formula & symmetry & theory & remark & result \\
\hline
Zn2Mn3O8 & P63mc & DFT-HSE06 & the magnetic order is undecided & largest atom-resolved magnetic moment 2.59 μ_B; volume magnetization μ$_{0M}$ 0.79 T; energy gain of the FM state over the most stable alternative spin configuration 0.0 meV per magnetic atom \\
Ag$_{2}$ZnGeTe$_{4}$ & I$\bar{4}$ & HSE06, with r²SCAN's spin-orbit correction & - & calculated absorber band gap in the cell 0.69 eV \\